Simulation summary

Task: estimate the MACE-MPA-0+D3(BJ) (machine-learned potential) result for BaSrHfZrO₆ (C2/c, monoclinic).
Answer: enthalpy of mixing ΔH_mix from the Cmcm end members BaSrHf₂O₆ and BaSrZr₂O₆ 1.034 meV atom⁻¹